Compound & Symmetry & Theory & Result \\
\hline
CaZrN2 & R-3m & DFT-r2SCAN & density 4.961 g/cm3; mean distance to the closest neighbouring atom 2.318 Å; lattice constant a 3.314 Å; c 16.82 Å; ⟨d⟩ from the Zr site to its 6 NNs 2.259 Å \\
Fr$_2$Ga$_2$Sb$_2$O & C2/m, monoclinic & DFT-HSE06 & density 6.226 g/cm3; mean distance to the closest neighbouring atom 2.563 Å; lattice constant a 12.97 Å; b-axis lattice constant 4.459 Å; c 9.078 Å; β (conventional cell) 120.9 deg \\